| compound | symmetry | system | theory | remark | result |
|---|---|---|---|---|---|
| galena (lead monosulfide) | - | interstitial arsenic atom (As$_{\mathrm{i}}$) | r2SCAN+rVV10 | - | nearest-neighbor As-S distance (charge state +1) 2.47 Å; nearest-neighbor As-S distance (charge state -1) 2.18 Å |
| zinc-blende ZnS | No. 216 | interstitial arsenic atom (As$_{\mathrm{i}}$) | HSE06 hybrid DFT | - | nearest-neighbor As-S distance (charge state +1) 2.28 Å; nearest-neighbor As-S distance (charge state 0) 2.17 Å; nearest-neighbor As-S distance (charge state -1) 2.21 Å |
| Ge$_{4}$SeS$_{3}$ | No. 2 | interstitial arsenic atom (As$_{\mathrm{i}}$), an ordered alloy | r2SCAN+rVV10 | this charge state isn't settled | nearest-neighbor As-S distance (charge state +1) 2.16 Å |